formula  case  functional  mean bond length from Ge to the ligand's phenolic O [Å]  d_avg(Ge–OH) [Å]  average Ge–OH₂ bond length [Å]  number of H-bonds donated to outer-shell waters  number of hydrogen bonds accepted from outer-sphere water molecules
aqueous [Ge(C6H5O)(OH)3(H2O)]  trigonal bipyramidal, singlet, ligand bound by 1 phenolic O; ligand, in any protonation state: phenolate  B3LYP-D4/C-PCM with 12 explicit outer waters  1.886  1.795  2.058  5  6